First-principles data

DFT (PBEsol) gives LaOsN$_2$ (#123) a resistivity at 300 K of a square wire 8 nm wide of 10.7 μΩ cm. DFT (PBEsol) gives tetragonal SnP a resistivity at 300 K of a square wire 8 nm wide of 17.1 μΩ cm. DFT (PBEsol) predicts that LiPt$_2$In (#123) has a resistivity at 300 K of a square wire 8 nm wide of 12.9 μΩ cm. DFT (PBEsol) predicts that A15 V$_3$Pt has a resistivity at 300 K of a square wire 8 nm wide of 148.3 μΩ cm. DFT (PBEsol) gives CuSe (#186) a resistivity at 300 K of a square wire 8 nm wide of 34.5 μΩ cm. DFT (PBEsol) gives Ba$_3$Hg$_4$Te (#166) a resistivity at 300 K of a square wire 8 nm wide of 96.8 μΩ cm. DFT (PBEsol) gives C15 ThOs$_2$ a resistivity at 300 K of a square wire 8 nm wide of 121.4 μΩ cm. DFT (PBEsol) predicts that Ti$_3$B$_4$Sb (#187) has a resistivity at 300 K of a square wire 8 nm wide of 26.7 μΩ cm. DFT (PBEsol) gives WC-type NbN a resistivity at 300 K of a square wire 8 nm wide of 79.7 μΩ cm. DFT (PBEsol) predicts that LuRh3 (Pm-3m) has a resistivity at 300 K of a square wire 8 nm wide of 25.5 μΩ cm. DFT (PBEsol) predicts that ThMgSn (#139) has a resistivity at 300 K of a square wire 8 nm wide of 36.8 μΩ cm. DFT (PBEsol) predicts that Th$_2$SbAs (#166) has a resistivity at 300 K of a square wire 8 nm wide of 42.7 μΩ cm. DFT (PBEsol) gives WTcRuGa (#216) a resistivity at 300 K of a square wire 8 nm wide of 50.6 μΩ cm. DFT (PBEsol) gives LiPdH (#123) a resistivity at 300 K of a square wire 8 nm wide of 7.9 μΩ cm. DFT (PBEsol) gives Hf$_2$SiAs$_3$ (#115) a resistivity at 300 K of a square wire 8 nm wide of 43.4 μΩ cm. DFT (PBEsol) gives L10 TiGa (#123) a resistivity at 300 K of a square wire 8 nm wide of 19.0 μΩ cm. DFT (PBEsol) gives NiCuSn$_2$ (#164) a resistivity at 300 K of a square wire 8 nm wide of 16.1 μΩ cm. DFT (PBEsol) predicts that Li2PtGa (F-43m) has a resistivity at 300 K of a square wire 8 nm wide of 21.0 μΩ cm. DFT (PBEsol) gives LaTiSi$_3$ (#194) a resistivity at 300 K of a square wire 8 nm wide of 67.8 μΩ cm. DFT (PBEsol) predicts that Nb$_2$ZnC (#194) has a resistivity at 300 K of a square wire 8 nm wide of 79.0 μΩ cm. DFT (PBEsol) gives NaLiBi$_2$ (#123) a resistivity at 300 K of a square wire 8 nm wide of 15.7 μΩ cm. DFT (PBEsol) predicts that WNiP$_2$ (#194) has a resistivity at 300 K of a square wire 8 nm wide of 38.6 μΩ cm. DFT (PBEsol) predicts that K2Cd2SnAs (P4mm) has a resistivity at 300 K of a square wire 8 nm wide of 25.9 μΩ cm. DFT (PBEsol) predicts that TaIn$_5$S$_2$ (#187) has a resistivity at 300 K of a square wire 8 nm wide of 26.0 μΩ cm.